Simulation summary

| Formula | Space group | Case | Functional | Remark | Result | experimental value |
|---|---|---|---|---|---|---|
| Gd3Ni3Al2Ga | Amm2 | - | v2-sregTM | - | calculated electronic band gap 0.0 eV | - |
| CdBe2S3 | Cc | - | PBEsol | - | harmonic mean of the directional hole effective masses 0.576 m0 | - |
| B4PAs2Sb(0 1 0) surface | Cm | 3.4-Å-thick slab | HSE06 | - | calculated electronic band gap 1.9 eV | - |
| NbRh | - | film, in (101) orientation,, t ≈ 11 Å, outermost Nb atoms replaced with Ta | HSE06 | - | electronic DOS in a window of about ±0.2 eV centered on the Fermi energy 0.467 states/eV per atom | - |
| NiAu5In4 | P-1 | point defect Ag(In) (next to 4 Au and 2 Ni), substitution level 1/12 | PET-OMat-S (machine-learned potential) | - | substitution energy E_sub 0.8 eV | - |
| Ga3Al2P5 | C2 | - | PBEsol | - | calculated electronic band gap 1.5 eV | - |
| niobium monosulfide (NbS) | P-6m2 | - | LDA | - | electronic DOS in a window of about ±0.4 eV centered on the Fermi energy 0.582 states/eV per atom | - |
| Hg7ZnAsTe7 | P1 | dopants close together | r2SCAN | doubtful: the reference from which the result counts may be unsound | energy change ΔE on forming the pair from isolated defects 0.027 eV | - |
| AgCu2Al2(1 0 0) surface | P4/mbm | 10.7-Å-thick slab | r2SCAN | - | γ_surf 1.2 J/m² | - |
| MgZn3SSe3(11-20) surface | P3m1 | 9.9-Å-thick slab | PET-MAD-S 1.6 (machine-learned potential) | - | γ_surf 0.4 J/m² | - |
| Ag2AlBSe4 | I-4 | - | PBEsol | doubtful | harmonic mean of the directional hole effective masses 0.704 m0 | - |
| Cd2Zn3Te5 | R3m | As substituting for Te (site 4 of 5), 1 in 20 | PBEsol | - | calculated maximum gap around the Fermi energy 0.762 eV; calculated HOMO-LUMO gap 0.000 eV | Cd0.4Zn0.6Te (alloy, zincblende, F-43m): optical gap = 1.7 eV (film, direct, thermally evaporated, annealed at 400 C in Ar, UV-VIS-NIR spectroscopy) |